Simulation summary

V2Co9Ga in No. 123 by r²SCAN => λ at the reflectance dip 470 nm, R_min at the reflectivity dip 61 %